{"compound": "CsSc4Ru2Te2", "space_group": "P4/mmm", "method": "GGA-PBE", "net moment [μB per atom]": 0.00}